Simulation summary

Formula & Symmetry & Theory & Remark & Maximum polar LO phonon wavenumber [cm-1] \\
\hline
SrCoOSe & P63mc & r2SCAN and HSE06 & - & 648 \\
SrHfF6 & Cmme & DFT (r2SCAN) & has imaginary modes & 581 \\
CH5MnO4P & Pnma & r2SCAN+rVV10 and HSE06 & - & 3632 \\
HoMoO4Br & P-1 & DFT (r2SCAN) & - & 981 \\
KBiP2S6 & P21 & DFT (r2SCAN) & - & 678 \\
Ba2Co(SeO3)2Cl2 & Pnnm & r2SCAN+U and HSE06 & - & 844 \\
ThOTe & P4/nmm & DFT (r2SCAN) & - & 549 \\
wurtzite MgSe & - & r2SCAN and r2SCAN+rVV10 & - & 347 \\
LiNb3O8 & Cmcm & DFT (r2SCAN) & - & 1021 \\
Ag3CrF6 & R-3c & r2SCAN+U and HSE06 & - & 582 \\
Sn4TeS3 & Pm & r2SCAN and r2SCAN+rVV10 & - & 296 \\
Ti2Ni2GaBi & I-42d & DFT (r2SCAN) & - & 307 \\
LiIn(IO3)4 & P-1 & r2SCAN and r2SCAN+rVV10 & - & 849 \\
denningite-type CuMnTe4O10 & - & r2SCAN+U and HSE06 & - & 758 \\
Cr2OSe & P21/m & r2SCAN and HSE06 & - & 601 \\
Na3SbS3 & P213 & DFT (r2SCAN) & - & 355 \\
ilmenite-type LiAsO3 & - & DFT (r2SCAN) & - & 779 \\
Sc2Ti2O5Se2 & I4/mmm & DFT (r2SCAN) & - & 1018 \\
SrTi2O5 & C2 & DFT (r2SCAN) & - & 878 \\
1:2 ordered perovskite Ba3MgNb2O9 & - & DFT (r2SCAN) & - & 790 \\
TlC3H2Se & P-1 & DFT (r2SCAN) & - & 3170 \\
Cs2Cu2TiSe4 & P42/mcm & r2SCAN and r2SCAN+rVV10 & - & 358 \\
As2Se3 & P-1 & r2SCAN and r2SCAN+rVV10 & - & 277 \\
Bi2B8O15 & P-1 & DFT (r2SCAN) & - & 1558 \\
Ba3Zn6Si4TeO20 & C2/m & DFT (r2SCAN) & - & 1060 \\
MgPSeS2 & C2/m & r2SCAN and r2SCAN+rVV10 & - & 593 \\
CoSb2S2O4F12 & P-1 & r2SCAN+U+rVV10 and HSE06 & - & 1334 \\
Cs2KMn(CN)6 & P21/c & r2SCAN and HSE06 & - & 2163 \\
P2TeS6 & R3 & r2SCAN and r2SCAN+rVV10 & - & 596 \\
AgCu2PS4 & Pmn21 & DFT (r2SCAN) & - & 514 \\
SrTaAsO6 & P312 & DFT (r2SCAN) & - & 721 \\
Ag3Ga3SiSe8 & P-4 & r2SCAN and r2SCAN+rVV10 & - & 439 \\